Calculated properties

Calculations on MoTaW₅ in Fmm2, orthorhombic with BEEF-vdW yield a calculated bandgap energy of 0.00 eV.

Calculations on NbPt7 in C2/m with HSE12 yield a density of states N(E) averaged over approximately E_F ± 0.4 eV of 0.471 states/eV per atom.

Calculations on a scandium atom occupying a hafnium lattice site (15-fold site) in Hf₅Si₃ in P6₃/mcm, hexagonal (10% Sc substitution) with PBEsol yield a density of states N(E) averaged over approximately E_F ± 0.4 eV of 0.480 states/eV per atom.

With M11-L, we obtain for AsLaO₈ScV in I-4m2, tetragonal a CBM effective mass of 1.54 m0.

With optB86b-vdW, we obtain for a calcium atom occupying a zirconium lattice site in Ruddlesden-Popper Ba₂O₄Zr (site fraction 1/5) a total spin moment per cell of 1.954 Bohr magnetons and a highest spin moment of any atom of 0.269 Bohr magnetons.

With AK13, we obtain for a phosphorus atom occupying an oxygen lattice site (site 3 of 5) in B-type O₃Sc₂ (site fraction 1/27) a total spin moment per cell of 0.999 Bohr magnetons and a highest spin moment of any atom of 0.355 Bohr magnetons.

Calculations on I₄LiNa₃ in Cmmm, orthorhombic with HSE06 yield a calculated widest band gap in the vicinity of the Fermi level of 4.750 eV and a calculated HOMO-LUMO gap of 4.750 eV.

With PBEsol, we obtain for a neutral silver-site vacancy in Ag₆F₈Sr in R-3, rhombohedral (30-atom supercell, referenced to the pure elements) a defect formation energy of 0.76 eV.

With PBE0, we obtain for neutral antisite tungsten on the selenium sublattice (site 1 of 3) in Mo₃Se₆Te₂W in Imm2, orthorhombic (24-atom supercell) a total spin moment per cell of 2 Bohr magnetons and a highest spin moment of any atom of 1.329 Bohr magnetons.

Calculations on a lead atom occupying a gallium lattice site in GaRu₅Ti₄ in P4/mmm, tetragonal (site fraction 1/4) with HSE06 (remark: doubtful) yield a substitution energy of 2.14 eV.

With PBEsol, we obtain for AlMg₇Pt₄ in Imma, orthorhombic (two widely spaced dopants) (remark: doubtful: the cell, or its vacuum, may be too small for this result) an energy change ΔE on forming the pair from isolated defects of 0.085 eV.

Calculations on the Ag₄Ti(100) surface in I4/m, tetragonal (16.1 Å thick layer) with HSEsol yield an E_vac − E_F of 4.36 eV.

Calculations on an arsenic atom occupying a chromium lattice site in cubic Laves phase Cr₂Nb (site fraction 1/16) with MACE-MPA-0 (machine-learned potential) yield a substitution energy of -0.98 eV.

With r2SCAN+D3(BJ)-ATM, we obtain for the C₄HfNbTi₂(010) surface in Cm, monoclinic (7.8 Å thick layer) an E_vac − E_F of 3.79 eV.

Calculations on the AsRhZr(010) surface in Pnma, orthorhombic (7.8 Å thick layer) with WC yield a calculated bandgap energy of 0.00 eV.

Calculations on a neutral nitrogen-site vacancy (site 2 of 6) in Al₃Ga₂N₆Sc in P3m1, trigonal (36-atom supercell) with evGW0@r2SCAN yield a calculated widest band gap in the vicinity of the Fermi level of 1.643 eV and a calculated HOMO-LUMO gap of 1.367 eV.